{"compound": "dissociation of adsorbed SiClF2 into SiF2* and Cl* on Si-terminated t-MoSi2(112) (tetragonal)", "method": "RPBE//rev-vdW-DF2", "remark": "not checked against measurements", "reaction energy at infinite separation of the adsorbed species [eV]": 0.01}
{"compound": "wurtzite-structure AlN with an overall cation-site La fraction of 8.33% and the dopants filling adjacent cation layers along c in turn", "system": "stress-free, Al44La4N48 cell, lowest unconstrained path found for polarization reversal in 48 formula units", "method": "r²SCAN+rVV10", "volume per cation at the transition state [Å^3]": 22.71, "c/a ratio in the transition-state geometry": 1.653, "calculated VBM–CBM gap (at the transition state) [eV]": 2.78}
{"compound": "W(110) with a (2×1) overlayer of 0.5 ML O in threefold hollow sites", "system": "reaction HfCp(NMe2)3 → C11H22HfN3* + H* (by C-H scission, on the surface's metal atoms; HfCp(NMe2)3 = (cyclopentadienyl)tris(dimethylamido)hafnium), 1.13 nm² cell", "method": "rev-vdW-DF2//r²SCAN+rVV10", "remark": "r2SCAN+rVV10 missed its lab check on barriers; crowded by its periodic images", "barrier height measured from the adsorbed state [eV]": 0.91, "transition-state energy relative to the separated reactants [eV]": -0.60}
{"compound": "amorphous gallium zinc oxide with an atomic Ga:Zn ratio of 2:1", "system": "Ga atom (neighbours O at 1.85, 1.90, 1.94, 1.97 and 2.08 Å; nearest metal Ga at 2.91 Å; 5.39 Å from the defect) at an O vacancy (charge +1; the missing O was bonded to 2 Ga and 2 Zn; nearest metals Ga at 2.2 Å, Ga at 2.3 Å, Zn at 2.4 Å, Zn at 2.6 Å and Ga at 3.5 Å)", "method": "HSE06 on r²SCAN geometries", "remark": "a learned potential made the glass; this form is never the stable one in HSE06", "local s spin magnetization inside the PAW sphere [electrons]": 0.002, "on-site p spin magnetisation within the PAW radius [electrons]": 0.002, "d component of the site-projected spin magnetisation (PAW sphere) [electrons]": 0.000}